Calculated properties

r2SCAN meta-GGA gives V2Ru3Be [P-3m1] an incompressibility of 265 GPa.
r²SCAN+U gives Mg3WO6 [R-3, rhombohedral] an incompressibility of 146 GPa.